beta-Si3N4 (P63/m), Pt on Si's site; DD-RSH-CAM; nearest-neighbour Pt–N distance, charge state +2: 1.80 Å; off-centre displacement of the Pt atom at charge +2: 0.27 Å; nearest-neighbour Pt–N distance, charge state +1: 1.84 Å; off-centre displacement of the Pt atom at charge +1: 0.33 Å; nearest-neighbour Pt–N distance, charge state 0: 1.87 Å; off-centre displacement of the Pt atom at charge 0: 0.41 Å